Computed values

AM05 predicts that LaY₅As₃P₃ in Cm has a computed electronic band gap of 0.00 eV.
PBEsol gives Si substituting for Al (site 6 of 6) in PtNiCu2Al6 in P3m1 (1 in 24) a density of states N(E) averaged over approximately EF ± 0.4 eV of 0.208 states/eV per atom.
HSE06 predicts that the point defect In_Pd in PdCuZn₂ in P4/mmm (site fraction 1/8) has a density of states N(E) averaged over approximately EF ± 0.4 eV of 0.240 states/eV per atom.
LDA predicts that FeOCl-type zirconium nitride chloride (remark: doubtful) has a directional harmonic mean hole mass ⟨1/mh*⟩⁻¹ of 0.663 mₑ.